{"formula": "theta-Al2O3", "sg": "No. 12", "case": "vacant aluminum site neighboring a hafnium dopant on an aluminum site (Va_Al–Hf_Al), charge 0, spin 1, on the Al site with 4 O at a mean 1.77 Å and the Al site with 4 O at a mean 1.77 Å, about Cs symmetry, nucleus: Al with 6 O at 1.86 to 2.02 Å, 1.89 Å from the atom with the most spin, mean of 2 alike", "xc": "DD-PBE0 on HSE06 geometries", "remark": "the ground state is unsure; the isotropic part lacks core polarization", "isotropic component of the aluminum-27 hyperfine interaction [MHz]": -11.1, "axial part b of the aluminum-27 hyperfine interaction (A∥ = A_iso + 2b) [MHz]": 0.58}
{"formula": "amorphous indium zinc oxide with an atomic In:Zn ratio of 1:1", "case": "O atom (bonded to 2 In and 2 Zn at 1.94 to 2.21 Å), defect-free, melt-quenched sample 6", "xc": "r2SCAN", "remark": "such values missed their lab check; a learned potential made the glass", "NQCC C_Q for ¹⁷O [MHz]": -1.53, "electric-field-gradient (EFG) asymmetry η": 0.32}
{"formula": "tetragonal InAlP2", "sg": "No. 115", "case": "magnesium dopant on an indium site (Mg_In), atoms exchanged with reservoirs of the pure elements", "xc": "rev-vdW-DF2 with HSE06 band edges", "remark": "not checked against measurements", "E_form (E_F at midgap) [eV]": -0.59, "most stable charge state with the Fermi level at midgap [e]": -1}
{"formula": "reaction Ni(tmeda)Cl2* + AlI3* → Ni(tmeda)Cl* + AlClI3* on Al-terminated Ni2Al3(10-11)", "case": "tmeda: tetramethylethylenediamine", "xc": "r2SCAN+rVV10//rev-vdW-DF2", "remark": "this method puts whole depositions too far uphill; an adsorbate has partly split", "reaction energy at infinite separation of the adsorbed species [eV]": 0.01}